DFT results

monoclinic HfO2 (P21/c), P on Hf's site, charge +1, C1 symmetry, local vibrational mode: the highest of 4; RPBE at r2SCAN's lattice (remark: its lab check passed, but had no case like this); harmonic wavenumber 1000 cm-1
clean silicon (100) surface with p(2×2) dimer buckling, band of the antisymmetric C-H stretch of CH3 bonded to N (mixed with the antisymmetric C-H stretch of CH3 bonded to C; the higher in wavenumber of 2 such; 6 modes per cell) at the reacting site after the step Hf(NEtMe)4 → Hf(NEtMe)3* + NEtMe*, slab model with a cell area of 1.2 nm²; DFT (PBEsol) (remark: the product may have lower forms); harmonic wavenumber (intensity-weighted mean) 2981 cm-1
wurtzite GaN (P63mc), interstitial N, charge 0, Cs symmetry, local vibrational mode: the 4th highest of 4, in a phonon gap; r2SCAN meta-GGA (remark: its lab check passed, but had no case like this); harmonic wavenumber 358 cm-1; harmonic wavenumber (¹⁵N in place of ¹⁴N at the defect's N) 355 cm-1
InGaZnO4 (P2/m), N on O's site next to Si on Ga's site, Ga and Zn ordered in rows, charge 0, C1 symmetry, local vibrational mode: the 3rd highest of 4, mainly a stretch of O-Si; HSE06 at r2SCAN's lattice (remark: its lab check passed, but had no case like this); harmonic wavenumber 799 cm-1
α-cristobalite SiO2(101) with 4.9 single silanols per nm², band of the O-H stretch of weakly hydrogen-bonded OH bonded to Si (2 modes per cell) at the reacting site before the step O-H* + SiMe2(NMe2)2 → O-SiMe2(NMe2)* + HNMe2, 1.6 nm² cell; r2SCAN+rVV10 (remark: such values missed their lab check in r2SCAN+rVV10); harmonic wavenumber (intensity-weighted mean) 3697 cm-1; harmonic wavenumber with D in place of H 2693 cm-1
2H-moly disulfide (P63/mmc, hexagonal), H-C pair (H(i)–C(S)), 2H polytype, at the measured lattice, charge -1, C3v symmetry, local vibrational mode: the highest of 5, mainly a stretch of C-H; HSE06 hybrid DFT; harmonic wavenumber 3131 cm-1
α-aluminum(III) oxide (R-3c, rhombohedral), C substitutional on Al, charge +1, C3 symmetry, local vibrational mode: the highest of 2, 2-fold degenerate; RPBE at r2SCAN's lattice (remark: its lab check passed, but had no case like this); harmonic wavenumber 1375 cm-1
gaseous SOBr, name: bromooxosulfur; ωB97X-D3(BJ); harmonic wavenumber (mode 1 of 3 in ascending order) 268 cm-1; harmonic wavenumber (mode 2 of 3 in ascending order) 437 cm-1; harmonic wavenumber (mode 3 of 3 in ascending order) 1210 cm-1
β-Si3N4(0001) functionalized with NH2 at 6.0/nm² and NH at 6.0/nm², band of the bend of NH bonded to Hf and Si (one mode per cell) at the reacting site after the step N-H* + HfCp(NMe2)3 → N-Hf(C5H5)(NMe2)2* + HNMe2, slab model with a cell area of 1.5 nm²; DFT (PBEsol) (remark: such values missed their lab check in r2SCAN+rVV10; the product may have lower forms); harmonic wavenumber 1093 cm-1
monoclinic zirconium(IV) oxide, H-vacancy pair (H(i)–V(O)), charge -1, at a 4-fold site of O, C1 symmetry, local vibrational mode: the highest of 2; PBEsol at r2SCAN's lattice (remark: the structure may be metastable in r2SCAN); harmonic wavenumber (72-site cell, one k-point) 1383 cm-1
bare (0001)-oriented Ru, band of the in-plane vibration of H bonded to three Ru (4 modes per cell) at the reacting site after the step H2 → H* + H* (H2 dissociates at a bond to H), slab model with a cell area of 1.0 nm²; DFT (PBEsol) (remark: such values missed their lab check in r2SCAN+rVV10; the product may have lower forms); harmonic wavenumber (intensity-weighted mean) 827 cm-1
gaseous GaHF2⁺, doublet, rearranged, cation of: difluorohydridogallium; ωB97X-D3(BJ); harmonic wavenumber (mode 1 of 6 in ascending order) 129 cm-1; harmonic wavenumber (mode 2 of 6 in ascending order) 285 cm-1; harmonic wavenumber (mode 3 of 6 in ascending order) 298 cm-1; harmonic wavenumber (mode 4 of 6 in ascending order) 520 cm-1; harmonic wavenumber (mode 5 of 6 in ascending order) 730 cm-1; harmonic wavenumber (mode 6 of 6 in ascending order) 3841 cm-1
4H-SiC(0001) with each surface Si atom singly terminated by hydrogen, band of the Si-H stretch of SiH bonded to three C (4 modes per cell) at the reacting site after the step Si-H* + MoO2Cl2 → Si-MoO2Cl* + HCl, slab model with a cell area of 1.0 nm²; rev-vdW-DF2 (remark: the product may have lower forms); harmonic wavenumber (intensity-weighted mean) 2149 cm-1
Si0.5Ge0.5(100)-(2×1), with one H on each dimer atom, band of the Si-H stretch of SiH bonded to two Ge and Si (one mode per cell) at the reacting site before the step Si-H* + MoO2Cl2 → Si-MoO2Cl* + HCl, 1.2 nm² cell; DFT (PBEsol) (remark: one random arrangement of the alloy); harmonic wavenumber 2093 cm-1
gaseous TaOF⁻, doublet, anion of: fluorooxotantalum; ωB97X-D3(BJ); harmonic wavenumber (mode 1 of 3 in ascending order) 142 cm-1; harmonic wavenumber (mode 2 of 3 in ascending order) 557 cm-1; harmonic wavenumber (mode 3 of 3 in ascending order) 957 cm-1
gaseous WF3⁺, singlet, cation of: tungsten trifluoride; ωB97X-D3(BJ) (remark: a ground state's spin is unsure); harmonic wavenumber (mode 2 of 6 in ascending order) 125 cm-1; harmonic wavenumber (mode 3 of 6 in ascending order) 170 cm-1; harmonic wavenumber (mode 4 of 6 in ascending order) 766 cm-1; harmonic wavenumber (mode 5 of 6 in ascending order) 785 cm-1; harmonic wavenumber (mode 6 of 6 in ascending order) 822 cm-1
c-boron monoarsenide, H-H pair (H(i)–H(i)), charge 0, C3v symmetry, local vibrational mode: the 2nd highest of 6, mainly a stretch of As-H; r2SCAN meta-GGA (remark: the cell may be too small); harmonic wavenumber 2149 cm-1; harmonic wavenumber (64-site cell, one k-point) 2126 cm-1; harmonic wavenumber (D in place of H at both of the defect's H) 1529 cm-1
h-boron nitride, H-C pair (H(i)–C(N)), at the measured lattice, charge 0, C3v symmetry, local vibrational mode: the only one, mainly a stretch of C-H; HSE06 hybrid DFT; harmonic wavenumber 2989 cm-1
α-germanium, Sb-S pair (Sb(Ge)–S(Ge)), at the measured lattice, charge +1, C3v symmetry, local vibrational mode: the only one, 2-fold degenerate; HSE06 hybrid DFT; harmonic wavenumber (64-site cell, one k-point) 315 cm-1